Computed values

## TlLu(SeO₃)₂ in P3̄m1, #164
DFT-r2SCAN results
energy of formation: -1.61 eV/atom

## vacancy-ordered double perovskite rubidium hexabromostannate(IV) in Fm3̄m, #225
r2SCAN+rVV10 results
volume: 33.0 Å³/atom

## Pa₃NbS₄ in Pm3̄m, #221
DFT-r2SCAN results
shear modulus: 52 GPa
Young's modulus: 139 GPa

## Co3Fe2O8 in R-3m
r2SCAN+U results
volume: 9.9 Å³/atom

## LiAuCl₂ in R3̄m, #166
r2SCAN+rVV10, harmonic results
lowest optical phonon at Γ (negative if imaginary) by r2SCAN: 88 cm⁻¹
highest phonon at Γ without the LO shift by r2SCAN: 345 cm⁻¹
lowest phonon among the waves that double the cell (negative if imaginary) by r2SCAN: 12 cm⁻¹
most imaginary phonon (negative, or 0 if there is none) by r2SCAN: 0 cm⁻¹
top of the phonon spectrum by r2SCAN: 410 cm⁻¹
mean phonon frequency by r2SCAN: 184 cm⁻¹

## BaRh₃P₃ in Fmmm, #69
DFT-PBEsol results
energy of formation: -0.92 eV/atom

## Ni₂SeBr₂ in P3̄m1, #164
HSE06+D3 results
theoretical least direct gap: 2.83 eV
density: 5.92 g/cm³

## Rb₂Pt₃S₄ in Fmmm, #69, start: r²SCAN
G0W0 from r2SCAN results
least direct gap by G0W0 from r2SCAN: 2.69 eV
excess of the least direct gap over the band gap by G0W0 from r2SCAN: 0.18 eV

## LaRh2Sn2 in P4/nmm
DFT-PBE results
energy of formation: -0.73 eV/atom

## RhPdAs in P4/nmm, #129
the RPA on formation and cohesion (on PBEsol's orbitals) results
formation energy by the RPA: -0.47 eV per atom
cohesive energy by the RPA: 4.40 eV per atom

## SiS in Pnma
rev-vdW-DF2 results
energy of formation: -0.29 eV/atom

## MnV₂Br₆ in Pnn2, #34
r2SCAN+rVV10 results
remark: the magnetic order is undecided
net moment: 0.00 μB/atom

## NaBaTa₂O₆ in P6₃/mmc, #194
DFT-r2SCAN results
energy of formation: -2.98 eV/atom

## Rb₂HgS₂ in C2/m, #12
r2SCAN+rVV10 results
shear modulus: 5 GPa
Young's modulus: 15 GPa

## CsK₂Cd₃P₃ in P6̄2m, #189
DFT-r2SCAN results
electronic permittivity by r2SCAN: 8.41

## Ta₁₀V₂O₇ in Amm2, #38
DFT-PBE results
density: 13.18 g/cm³
energy above competing phases: 45 meV/atom
cohesive energy: 7.44 eV/atom
states at Fermi level: 0.49 per eV per atom